Computed values

According to GGA-PBE, substitutional Sb on the Sn site (SbSn) in ordered Sn0.25Si0.25Ge0.5 in P3m1, trigonal (11.1% Sb) has an a-axis lattice constant of 4.166 Å, a c-axis length of 6.893 Å, a mean dopant–neighbour distance over the 4 closest atoms of 2.652 Å and an atomic volume change ΔΩ/Ω_0 of 0.331 %. At the r2SCAN+D3(BJ) level, a 2D sheet of β-zirconium nitride chloride (1 layer) shows an E_vac − E_CBM of 4.71 eV. At the GGA-PBEsol level, the (010) surface of GeSi3 in Imm2 (19.2 Å film, hydrogen-capped) shows a theoretical bandgap of 0.42 eV. At the PET-OMAD-S (machine-learned potential) level, MgZn2O3 in C2, monoclinic shows a volume of 11.8 Å³ per atom. At the vdW-DF-cx level, the (100) surface of LaIr2Si2 in I4/mmm, tetragonal (4.1 Å film) (remark: doubtful: it includes the strain energy of another functional's geometry) shows a surface energy per unit area of 2.29 J/m2. According to SevenNet-l3i5 (machine-learned potential), ordered Sn0.5Si0.5O2 in C222_1, orthorhombic has a lowest Γ-point phonon frequency excluding acoustic modes (imaginary reported as negative) of 50.34 cm-1. At the GGA-PBE level, a neutral Ca vacancy (VCa) in CaRuN2 in R3m, rhombohedral (28-atom cell, from the pure elements) shows a formation energy E_f of 2.25 eV. At the PET-OMat-S (machine-learned potential) level, Hf3ZrCN in Amm2, orthorhombic shows a bulk elastic modulus of 175 GPa.